hybrid DFT (HSE06) gives tetragonal CoPt5Zn4 (space group P4/mmm) an average DOS within approximately ±0.2 eV of the Fermi level of 0.214 states/eV per atom, a spin polarisation near the Fermi level of -4.91 % and a largest on-site spin moment of 2.459 μ_B.

r²SCAN+rVV10 gives monoclinic Pt2MoS6 (space group C2/m) an average DOS within approximately ±0.2 eV of the Fermi level of 0.168 states/eV per atom, a spin polarisation near the Fermi level of 94.83 % and a largest on-site spin moment of 1.686 μ_B.